crystal	space group	functional	avg. NN distance at the Na site (4 neighbors) [Å]
ZnNaKO2	C2/m	r²SCAN	2.248